{"compound": "SiH₂Cl adsorbate on Si-terminated NiSi₂(111) bearing 15.6 Ni atoms nm⁻²", "system": "lateral cell area: 1.15 nm²", "method": "optB88-vdW//rev-vdW-DF2", "remark": "the same calculation in rev-vdW-DF2 missed its lab check on clean surfaces", "ΔE_form with SiH₄, HCl and H₂ gases as the energy reference [eV]": -2.34, "shift in adsorption energy vs. the clean surface (positive if weaker) [eV]": -0.76}
{"compound": "InAlP₂ (indium aluminum phosphide)", "space_group": "No. 115", "system": "Pb substituting for Al (Pb_{Al}), dopant-favourable growth limit, (Δμ_Pb, Δμ_Al) = (-0.04, -1.44) eV with respect to the elements", "method": "r2SCAN with HSE06 band edges", "remark": "not checked against measurements", "formation energy E_f of the defect with charge +1 for a Fermi level at the top of the valence band [eV]": -0.20, "formation energy E_f of the defect with charge 0 for a Fermi level at the top of the valence band [eV]": 1.18, "formation energy E_f of the defect with charge -1 for a Fermi level at the top of the valence band [eV]": 2.99, "ΔHf (EF = E_VBM + Eg/2) [eV]": 0.93}
{"compound": "pristine C54 TiSi₂(001)", "system": "surface Si atom (bonded to 4 Ti and 2 Si, and to 2 C and Co of the adsorbate; level with the adsorbate-free surface's top heavy atom) beside intact adsorbed dicobalt hexacarbonyl tert-butylacetylene, surface coverage 0.64 nm⁻²", "method": "r2SCAN ΔSCF on r2SCAN+rVV10 geometries", "remark": "its lab check passed, but had no case like this; the thin slab distorts; the surface is metastable, as it has a lower form; partly dissociated, with a bond stretched by over 18%", "Si 2p3/2 binding energy (referenced to the Fermi level, calibrated to one measured line) [eV]": 99.68, "Si 2p3/2 chemical shift referenced to the substrate's own Si 2p3/2 line [eV]": 0.70, "Si 2p3/2 initial-state shift vs. the substrate line [eV]": 0.64, "final-state (screening) contribution to the Si 2p3/2 binding energy shift from the substrate line [eV]": 0.06}
{"compound": "H_i in a-In-Al-Zn-O (In:Al:Zn = 3:1:2)", "system": "simulation cell of 154 atoms, sample ID 5", "method": "HSE06 (relaxed in HSE06)", "remark": "a learned potential made the glass; not checked against measurements; the RPA puts such levels lower in energy", "+1/-1 charge-state transition level measured downward from the CBM (each charge at its preferred site, non-hydride configurations excluded at -1) [eV]": -0.88, "depth of the thermodynamic transition level ε(+1/-1) below the CBM, using the most stable site for each charge [eV]": -0.55}
{"compound": "copper (Cu)", "space_group": "No. 225", "system": "randomly distributed Pd_Cu substitutional defects, defect-to-lattice-site ratio 5.8:100", "method": "DFT (PBEsol)", "density [g cm⁻³]": 9.53, "volumetric strain with respect to the ideal crystal with an equal number of sites (error bar of at least 0.5 percentage points) [%]": 2.1}
{"compound": "Al₂O₃ (amorphous, clean surface)", "system": "etch step *Al + *OH + HCl(g) → *Al-Cl + H2O(g) (HCl turning OH into H2O; once the site has reacted with 1 HCl), at a site with one Al that starts bonded to O at 1.78, O at 1.79, O at 1.86, O at 1.89 and O at 1.90 Å, 1.11 nm² cell", "method": "HSE06-D3(BJ)//r2SCAN+rVV10", "remark": "one patch of a glass that a learned potential made", "calculated E_gap (thin slab, incl. surface states, before reaction) [eV]": 5.37, "pre-reaction highest occupied energy level of the slab with respect to vacuum [eV]": -8.25, "energy of the lowest unoccupied state of the initial slab, referenced to vacuum [eV]": -2.89, "calculated band gap of the thin slab at the transition state, including surface states [eV]": 5.44, "calculated electronic gap of the thin product slab (surface states included, no gas-phase products present) [eV]": 5.40, "highest occupied energy level of the slab relative to vacuum after the reaction step and removal of any gaseous product [eV]": -8.49}
{"compound": "B1 magnesium oxide", "system": "vacancy–B defect pair (V_{O}–B_{Mg}), q = +3", "method": "r2SCAN meta-GGA", "mean Bader charge on 2 O atoms at 1.7 Å from the defect centre [e]": -1.67, "mean Bader charge on 2 Mg atoms at 2.4 Å from the defect centre [e]": 1.65, "mean Bader charge on 3 O atoms at 2.6 Å from the defect centre [e]": -1.64, "Bader charge on a single O atom at 2.8 Å from the defect centre [e]": -1.66, "mean Bader charge on 3 Mg atoms at 2.9 Å from the defect centre [e]": 1.65, "Bader charge on a single O atom at 3.2 Å from the defect centre [e]": -1.66}
{"compound": "a free-standing (111) film of 6 cation layers cut from polar orthorhombic (Pca21) HfO2", "system": "polar axis c, with 1 × (OH⁻ added on the positive face and H⁺ added on the negative face), doped with 2 La for Hf and 1 O vacancy per 45 Å² cell, dopants in the outermost cation layer at the polarization's positive face", "method": "PBEsol on r2SCAN+rVV10 geometries", "remark": "not checked against measurements", "La dopant formation energy with hexagonal La₂O₃ as source and monoclinic HfO₂ as sink [eV per La]": -1.050}
{"compound": "subsurface interstitial S under the Pd(100) surface", "system": "1.6 S atoms/nm², most stable site 2.15 to 4.3 Å deep", "method": "rev-vdW-DF2", "remark": "this method missed its lab check on pure metals", "absorption energy (S referenced to gas-phase H₂S − H₂, negative = exothermic) [eV]": 0.15, "energy relative to the S adatom [eV]": 2.71}
{"compound": "reaction Al(N(CH3)2)3* + Ni(tmeda)Cl2* → Al(N(CH3)2)3Cl* + Ni(tmeda)Cl* on Al-terminated Ni2Al3(10-11)", "system": "tmeda: tetramethylethylenediamine", "method": "harmonic transition-state theory on optB88-vdW//rev-vdW-DF2", "remark": "the same calculation in rev-vdW-DF2 missed its lab check on barriers; only an estimate, as no saddle converged", "log₁₀(k1/s⁻¹), forward step, per site with θ = 1 for each adsorbed reactant, T = 200 °C": -35.7, "log₁₀(k1/s⁻¹), forward step, per site with θ = 1 for each adsorbed reactant, T = 300 °C": -27.5, "log₁₀(k1/s⁻¹), forward step, per site with θ = 1 for each adsorbed reactant, T = 400 °C": -21.8, "log10 of the site-normalized backward rate constant in s⁻¹ at unit coverages, 300 °C": -26.7}
{"compound": "ScF₃(100) at its fivefold site", "system": "ligand transfer F* + HBr → Br* + HF, which hands Br to a top Sc atom (originally bonded to 5 F), A = 1.62 nm² per surface cell", "method": "ωB97M-V//r2SCAN+rVV10", "remark": "r2SCAN+rVV10 missed its lab check on barriers; a higher saddle may lie on the way; a lower path may exist; the saddle covers only a later part of the step; the saddle may be that of another motion", "activation energy from the initial state [eV]": 0.56, "transition-state energy relative to the separated reactants [eV]": -0.34}
{"compound": "formation of COOH* and H* from HCOOH* on the Rh(111) slab with Cp preadsorbed at a surface density of 1.3 nm⁻²", "system": "lateral cell area: 1.57 nm²", "method": "rev-vdW-DF2", "remark": "this method missed its lab check on clean surfaces' barriers; the clean surface's cell may differ in width; the clean surface's value is doubtful", "transition-state destabilization relative to the clean surface, both energies referenced to the gas (positive = less stable) [eV]": -0.08}